{"formula": "tetragonal KTlSe₂", "sg": "I4/mcm", "case": "In_Tl defect, substituted fraction x = 1/8", "xc": "DFT-r2SCAN", "computed widest DOS gap near the Fermi level E_F [eV]": 1.359, "computed energy gap between occupied and unoccupied states [eV]": 1.359}